{"formula": "Y6RhPd2", "sg": "Immm, no. 71", "xc": "r2SCAN meta-GGA", "absorption of a small sphere in water (400 to 700 nm) [μm²/μm³]": 19, "absorption of a small sphere in water (700 to 1350 nm) [μm²/μm³]": 5.2}
{"formula": "SrCaAgTe3", "sg": "Cmcm, no. 63", "xc": "r2SCAN+rVV10", "absorption of a small sphere in water (400 to 700 nm) [μm²/μm³]": 1.9, "absorption of a small sphere in water (700 to 1350 nm) [μm²/μm³]": 17}
{"formula": "Pd4In3Al", "sg": "P4/mmm, no. 123", "xc": "r2SCAN meta-GGA", "absorption of a small sphere in water (400 to 700 nm) [μm²/μm³]": 29, "absorption of a small sphere in water (700 to 1350 nm) [μm²/μm³]": 3.7}
{"formula": "BaCa2Mg3", "sg": "P4/mmm, no. 123", "xc": "r2SCAN meta-GGA", "absorption of a small sphere in water (400 to 700 nm) [μm²/μm³]": 34, "absorption of a small sphere in water (700 to 1350 nm) [μm²/μm³]": 8.4}
{"formula": "LaNiRhGaP", "sg": "P4/nmm", "xc": "r2SCAN meta-GGA", "absorption of a small sphere in water (400 to 700 nm) [μm²/μm³]": 20, "absorption of a small sphere in water (700 to 1350 nm) [μm²/μm³]": 7.3}
{"formula": "Pd5CuAs", "sg": "P4/mmm, no. 123", "xc": "r2SCAN meta-GGA", "absorption of a small sphere in water (400 to 700 nm) [μm²/μm³]": 17, "absorption of a small sphere in water (700 to 1350 nm) [μm²/μm³]": 4.8}
{"formula": "SrPtGa6", "sg": "P4/mmm, no. 123", "xc": "r2SCAN meta-GGA", "absorption of a small sphere in water (400 to 700 nm) [μm²/μm³]": 15, "absorption of a small sphere in water (700 to 1350 nm) [μm²/μm³]": 5.2}
{"formula": "Ba4Bi3", "sg": "I-43d", "xc": "r2SCAN+rVV10", "absorption of a small sphere in water (400 to 700 nm) [μm²/μm³]": 12, "absorption of a small sphere in water (700 to 1350 nm) [μm²/μm³]": 6.1}
{"formula": "Ca2NiSi", "sg": "R3m, no. 160", "xc": "r2SCAN+rVV10", "absorption of a small sphere in water (400 to 700 nm) [μm²/μm³]": 44, "absorption of a small sphere in water (700 to 1350 nm) [μm²/μm³]": 7.3}
{"formula": "Ba2InTiO6", "sg": "Fm-3m, no. 225", "xc": "r2SCAN meta-GGA", "absorption of a small sphere in water (400 to 700 nm) [μm²/μm³]": 1.2, "absorption of a small sphere in water (700 to 1350 nm) [μm²/μm³]": 14}
{"formula": "Ca3AlSi3", "sg": "C2/m", "xc": "r2SCAN meta-GGA", "absorption of a small sphere in water (400 to 700 nm) [μm²/μm³]": 12, "absorption of a small sphere in water (700 to 1350 nm) [μm²/μm³]": 6.1}
{"formula": "La2Au6Al3", "sg": "R-3c, no. 167", "xc": "r2SCAN meta-GGA", "absorption of a small sphere in water (400 to 700 nm) [μm²/μm³]": 19, "absorption of a small sphere in water (700 to 1350 nm) [μm²/μm³]": 5.3}